{"compound": "CaF2-type cobalt disilicide", "system": "+2% [111] uniaxial strain, lateral dimensions fixed", "method": "SevenNet-0 (machine-learned potential)", "minimum optical phonon frequency ω_min at the Γ point (imaginary modes negative) [cm^-1]": 202.0}
{"compound": "InAl5Sb6", "space_group": "#156", "method": "GGA-PBEsol", "minimum optical phonon frequency ω_min at the Γ point (imaginary modes negative) [cm^-1]": 27.26}
{"compound": "SnSe", "system": "sheet", "method": "GGA-PBEsol", "minimum optical phonon frequency ω_min at the Γ point (imaginary modes negative) [cm^-1]": 19.26}
{"compound": "ordered Sc0.5In0.5N", "space_group": "#123", "system": "uniaxial [110] strain of +1.2%", "method": "r²SCAN", "minimum optical phonon frequency ω_min at the Γ point (imaginary modes negative) [cm^-1]": 149.7}
{"compound": "tungsten trioxide", "space_group": "#221", "system": "uniaxial [001] strain of -1.5%", "method": "SevenNet-l3i5 (machine-learned potential)", "minimum optical phonon frequency ω_min at the Γ point (imaginary modes negative) [cm^-1]": -146.5}
{"compound": "AlB2-type TiB2", "space_group": "P6/mmm", "system": "-3% biaxial strain in the (11-20) plane", "method": "SevenNet-0 (machine-learned potential)", "minimum optical phonon frequency ω_min at the Γ point (imaginary modes negative) [cm^-1]": 371.2}
{"compound": "TlTaO3", "space_group": "Pbcm", "method": "GGA-PBEsol", "minimum optical phonon frequency ω_min at the Γ point (imaginary modes negative) [cm^-1]": -104.8}
{"compound": "tetragonal tungsten disilicide", "method": "optB88-vdW", "minimum optical phonon frequency ω_min at the Γ point (imaginary modes negative) [cm^-1]": 240.1}
{"compound": "hafnium silicate", "space_group": "#216", "method": "PBE+D3(BJ)", "minimum optical phonon frequency ω_min at the Γ point (imaginary modes negative) [cm^-1]": 18.60, "average high-frequency dielectric constant": 2.245, "measured": "HfSiO4 (phase not stated): electronic permittivity = 3.8"}
{"compound": "HfZrO4", "space_group": "P-421m", "method": "GGA-PBE", "minimum optical phonon frequency ω_min at the Γ point (imaginary modes negative) [cm^-1]": 93.40, "average high-frequency dielectric constant": 4.870, "long-wavelength index of refraction (isotropic average)": 2.207, "Δn (n_e − n_o)": 0.140}
{"compound": "NbTaO4", "space_group": "Cmmm", "method": "PET-OMat-S (machine-learned potential)", "minimum optical phonon frequency ω_min at the Γ point (imaginary modes negative) [cm^-1]": 97.51}
{"compound": "gallium nitride", "system": "applied [1-100]–[0001] shear of +3%", "method": "GGA-PBEsol", "minimum optical phonon frequency ω_min at the Γ point (imaginary modes negative) [cm^-1]": 137.7}
{"compound": "NbP", "space_group": "I41md", "system": "-2% biaxial strain in the (001) plane", "method": "GGA-PBE", "minimum optical phonon frequency ω_min at the Γ point (imaginary modes negative) [cm^-1]": 181.8}
{"compound": "ordered GaTe0.5Se0.5", "space_group": "#160", "method": "PET-OMat-S+D3(BJ) (machine-learned potential)", "minimum optical phonon frequency ω_min at the Γ point (imaginary modes negative) [cm^-1]": 46.43}
{"compound": "MoTe2", "system": "sheet, +0.8% uniaxial strain in its plane, at right angles to a shortest lattice vector", "method": "LDA", "minimum optical phonon frequency ω_min at the Γ point (imaginary modes negative) [cm^-1]": 119.6}
{"compound": "TiNbRu2", "space_group": "P4/mmm", "method": "MACE-MPA-0 (machine-learned potential)", "minimum optical phonon frequency ω_min at the Γ point (imaginary modes negative) [cm^-1]": 108.0}
{"compound": "trigonal Te", "space_group": "P3221", "method": "rVV10", "minimum optical phonon frequency ω_min at the Γ point (imaginary modes negative) [cm^-1]": 78.89}
{"compound": "ScAlN2", "space_group": "P-6m2", "method": "PET-OMAD-S (machine-learned potential)", "minimum optical phonon frequency ω_min at the Γ point (imaginary modes negative) [cm^-1]": 87.43}
{"compound": "B1 scandium monosulfide", "system": "(110)-plane biaxial strain: +1.5%", "method": "PET-OMAD-S (machine-learned potential)", "minimum optical phonon frequency ω_min at the Γ point (imaginary modes negative) [cm^-1]": 303.9}
{"compound": "ordered AlP0.25Sb0.75", "space_group": "#115", "system": "applied [001]–[110] shear of +4.5%", "method": "GGA-PBEsol", "minimum optical phonon frequency ω_min at the Γ point (imaginary modes negative) [cm^-1]": 53.92}
{"compound": "YGa3", "space_group": "#221", "method": "GGA-PBEsol", "minimum optical phonon frequency ω_min at the Γ point (imaginary modes negative) [cm^-1]": 91.99}
{"compound": "ordered Ga0.8Al0.2P", "space_group": "#160", "method": "SevenNet-0+D3(BJ) (machine-learned potential)", "minimum optical phonon frequency ω_min at the Γ point (imaginary modes negative) [cm^-1]": 46.19}
{"compound": "YCoGa5", "space_group": "#123", "system": "pressurized to 6 GPa", "method": "GGA-PBE", "minimum optical phonon frequency ω_min at the Γ point (imaginary modes negative) [cm^-1]": 90.64}
{"compound": "TaNbW2S8", "space_group": "#65", "method": "PET-OMAD-S (machine-learned potential)", "minimum optical phonon frequency ω_min at the Γ point (imaginary modes negative) [cm^-1]": 50.45}